S for Ge in plane 2 (site 4, with 1 Ti, 2 Ge and 2 Si as neighbours) at a contact of amorphous Ti0.50(Si,Ge)0.50 on Si0.5Ge0.5, sample 1 was studied in PET-MAD (a learned potential, unrelaxed), where its segregation energy E_seg from the bulk equals -0.579 eV. Within r2SCAN (VASP, relaxed, k points: 4), the Ga dopant occupying Si site 1 in layer 3 of an amorphous Ti0.50(Si,Ge)0.50 contact to Si0.5Ge0.5 (2 Ge and 2 Si nearest neighbors, sample 3) is found to have a segregation energy E_seg from the bulk of -0.381 eV, an electron barrier height shift of 0.235 eV and a dopant-induced volume change ΔV of -2.86 Å³. a-Ti0.33Si0.67/Si interface model 4 with In_Si in plane 2 (site 3, 4 Si in the first shell) was studied in r2SCAN (VASP, relaxed, spin orbit: False), where its segregation energy E_seg from the bulk equals -0.599 eV, its electron barrier height shift equals 0.381 eV and its dopant-induced volume change ΔV equals 8.63 Å³. antimony incorporated interstitially in an amorphous Zr0.50Si0.50 film contacting Si (site 2 of sample 2, with 4 zirconium and 5 silicon neighbors) was studied in HSE06+SOC, where its segregation energy E_seg from the bulk equals -1.25 eV and its electron barrier height shift equals 0.0502 eV. Within r2SCAN (VASP, relaxed), As substituting for Ge in an amorphous Ti0.50(Si,Ge)0.50 contact film on Si0.5Ge0.5 (sample 7, site 3, 1 Ti and 3 Si neighbors) is found to have a segregation energy E_seg from the bulk of -1.08 eV, an electron barrier height shift of -0.116 eV and a dopant-induced volume change ΔV of -0.667 Å³. Within HSE06+SOC, As for Si in the film (site 7, with 5 Ti and 3 Si as neighbours) at a contact of amorphous Ti0.50Si0.50 on Si, sample 11 is found to have a segregation energy E_seg from the bulk of -0.586 eV and an electron barrier height shift of -0.00994 eV. Within r2SCAN (VASP, relaxed), the selenium dopant occupying germanium site 19, surrounded by 7 Ti and 1 Si, in the film of an a-Ti0.50(Si,Ge)0.50-on-Si0.5Ge0.5 contact (wide sample 4) is found to have a segregation energy E_seg from the bulk of -2.48 eV, an electron barrier height shift of -0.00984 eV and a dopant-induced volume change ΔV of -3.07 Å³. Within r2SCAN (VASP, relaxed, spin orbit: False), the In dopant occupying Si site 1 in layer 5 of an amorphous Ni0.50(Si,Ge)0.50 contact to Si0.5Ge0.5 (1 Ge and 3 Si nearest neighbors, sample 4) is found to have a segregation energy E_seg from the bulk of -0.0496 eV, an electron barrier height shift of 0.644 eV and a dopant-induced volume change ΔV of 6.55 Å³. the B_Si point defect in layer 1 of Si0.5Ge0.5/a-Ti0.50(Si,Ge)0.50 interface sample 1 (site 1, coordination environment: 1 Ti, 1 Ge, 3 Si) was studied in r2SCAN (VASP, relaxed, k points: 4), where its segregation energy E_seg from the bulk equals -0.384 eV, its electron barrier height shift equals 0.232 eV and its dopant-induced volume change ΔV equals -11.6 Å³. Within HSE06 (our DFT code, unrelaxed), Al for Si in the film (site 11, with 7 Ti and 3 Si as neighbours) at a contact of amorphous Ti0.50(Si,Ge)0.50 on Si0.5Ge0.5, wide sample 3 is found to have a segregation energy E_seg from the bulk of -1.02 eV and an electron barrier height shift of 0.0544 eV. a-Ti0.50Ge0.50/Ge interface model 1 with Sb_Ge in plane 4 (site 1, 4 Ge in the first shell) was studied in r2SCAN (VASP, relaxed, k points: 4, spin orbit: False), where its segregation energy E_seg from the bulk equals -0.317 eV, its electron barrier height shift equals -0.550 eV and its dopant-induced volume change ΔV equals 9.12 Å³. In_i in the a-Ti0.50(Si,Ge)0.50 layer of a contact to Si0.5Ge0.5 (site 3, coordination 4 Ti + 3 Ge + 3 Si, sample 17) was studied in HSE06+SOC, where its segregation energy E_seg from the bulk equals -1.96 eV and its electron barrier height shift equals -0.0195 eV. Within r2SCAN (VASP, relaxed), the Ge/amorphous Ti0.50Ge0.50 interface (sample 1) with S in place of Ge at site 1 of layer 1 (neighboring atoms: 1 Ti and 4 Ge) is found to have a segregation energy E_seg from the bulk of -1.90 eV, an electron barrier height shift of -0.144 eV and a dopant-induced volume change ΔV of -4.73 Å³. Within HSE06+SOC, Sb for Ge in plane 3 (site 4, with 4 Si as neighbours) at a contact of amorphous Ni0.50(Si,Ge)0.50 on Si0.5Ge0.5, sample 2 is found to have a segregation energy E_seg from the bulk of -0.834 eV and an electron barrier height shift of -0.609 eV. Within PET-MAD (a learned potential, unrelaxed), the P dopant occupying Si site 1 in layer 2 of an amorphous Ti0.50(Si,Ge)0.50 contact to Si0.5Ge0.5 (3 Ge and 1 Si nearest neighbors, sample 4) is found to have a segregation energy E_seg from the bulk of -0.151 eV. Sb for Si in plane 4 (site 2, with 2 Ge and 2 Si as neighbours) at a contact of amorphous Ti0.50(Si,Ge)0.50 on Si0.5Ge0.5, sample 13 was studied in PET-MAD (a learned potential, unrelaxed), where its segregation energy E_seg from the bulk equals -0.297 eV. Within r2SCAN (VASP, relaxed), Ga for Ge in plane 1 (site 1, with 1 Ti and 4 Ge as neighbours) at a contact of amorphous Ti0.50Ge0.50 on Ge, sample 1 is found to have a segregation energy E_seg from the bulk of -0.168 eV, an electron barrier height shift of 0.0983 eV and a dopant-induced volume change ΔV of -2.11 Å³. a-Ti0.33Si0.67/Si interface model 1 with P_Si in plane 5 (site 2, 4 Si in the first shell) was studied in r2SCAN (VASP, relaxed), where its segregation energy E_seg from the bulk equals -0.343 eV, its electron barrier height shift equals -0.987 eV and its dopant-induced volume change ΔV equals -0.876 Å³. Within PET-MAD (a learned potential, unrelaxed), a-Ti0.50Si0.50/Si interface model 1 with B_Si in plane 2 (site 1, 4 Si in the first shell) is found to have a segregation energy E_seg from the bulk of -0.0626 eV. Within r2SCAN (VASP, relaxed, force limit: 0.01, spin orbit: False), Sn for Si in plane 3 (site 1, with 4 Si as neighbours) at a contact of amorphous Ti0.50Si0.50 on Si, sample 11 is found to have a segregation energy E_seg from the bulk of 0.0577 eV, an electron barrier height shift of -0.0259 eV and a dopant-induced volume change ΔV of 7.12 Å³. Within PET-MAD (a learned potential, unrelaxed), Se for Si in plane 1 (site 1, with 4 Si as neighbours) at a contact of amorphous Ti0.33Si0.67 on Si, sample 2 is found to have a segregation energy E_seg from the bulk of -0.839 eV. an amorphous Ti0.62Si0.38 contact on Si (sample 2) with Sb in place of the Si atom at site 11 in the film (adjacent to 6 Ti and 2 Si) was studied in HSE06+SOC, where its segregation energy E_seg from the bulk equals -0.28 eV and its electron barrier height shift equals -0.00574 eV. a-Ti0.50Si0.50/Si interface model 22 with Ga_Si in plane 3 (site 2, 4 Si in the first shell) was studied in r2SCAN (VASP, relaxed, force limit: 0.01), where its segregation energy E_seg from the bulk equals -0.412 eV, its electron barrier height shift equals 0.583 eV and its dopant-induced volume change ΔV equals 1.46 Å³. a-Co0.50Si0.50/Si interface model 3 with B_Si in plane 4 (site 1, 4 Si in the first shell) was studied in r2SCAN (VASP, relaxed), where its segregation energy E_seg from the bulk equals -0.197 eV, its electron barrier height shift equals 0.720 eV and its dopant-induced volume change ΔV equals -10.4 Å³.